[DFT-r2SCAN] Rb2VCl5Br (space group I4mm, tetragonal), Cr_V, 1 in 4: net spin magnetic moment per cell = 5 μB
[DFT-PBEsol] tetragonal SrTiO3, Gd_Sr, 1 in 8 (remark: doubtful): net spin magnetic moment per cell = 6.659 μB, maximum spin magnetic moment on a single atom = 6.753 μB
[DFT-PBEsol] monoclinic ZrO2 (space group P21/c), Lu substituting for Zr, 25% Lu: net spin magnetic moment per cell = 0.984 μB, maximum spin magnetic moment on a single atom = 0.223 μB
[DFT-r2SCAN] LiLa2FeO6 (space group R-3, rhombohedral), Sr_La, 1 in 8 (remark: not the ground state): net spin magnetic moment per cell = 13 μB, maximum spin magnetic moment on a single atom = 2.427 μB